compound, system, method, remark, result
amorphous In-Zn oxide (In:Zn = 5:1), "In atom (bonded to 5 O; 3.83 Å from the defect) at an O vacancy holding one H (charge +1; as H on metal; the missing O was bonded to 4 In; nearest metals In at 2.0 Å, In at 2.3 Å, In at 2.5 Å, In at 2.9 Å and Zn at 3.4 Å)", HSE06 on r2SCAN geometries, "such values missed their lab check, which had only other elements; a learned potential made the glass", C_Q (e²qQ/h) of ¹¹⁵In -294 MHz
amorphous In-Ga oxide (In:Ga = 3:1), "In atom (bonded to 6 O; 3.49 Å from the defect) at an O vacancy (charge 0; the missing O was bonded to 2 In and 1 Ga; nearest metals In at 1.9 Å, In at 2.1 Å, Ga at 2.1 Å, In at 3.4 Å and In at 3.5 Å)", LAK on r2SCAN geometries, "such values missed their lab check, which had only other elements; a learned potential made the glass; it may ionize in a larger cell; the sign means little, as η is near 1", C_Q (e²qQ/h) of ¹¹⁵In 172 MHz
amorphous In-Ga-Zn-O (In:Ga:Zn = 3:2:1), "In atom (bonded to 5 O; 3.76 Å from the defect) at an O vacancy (charge +2; the missing O was bonded to 3 In and 1 Ga; nearest metals In at 2.3 Å, In at 2.4 Å, Ga at 2.4 Å, In at 2.5 Å and Ga at 3.7 Å)", r2SCAN, "such values missed their lab check, which had only other elements; a learned potential made the glass", C_Q (e²qQ/h) of ¹¹⁵In 231 MHz; EFG asymmetry parameter η 0.81
amorphous In-Ga-Zn-O (In:Ga:Zn = 10:1:1), "In atom (bonded to 6 O at 2.01 to 2.56 Å), quenched, defect-free, sample ID 7", r2SCAN with semicore states, "such values missed their lab check, which had only other elements; a learned potential made the glass", C_Q (e²qQ/h) of ¹¹⁵In -355 MHz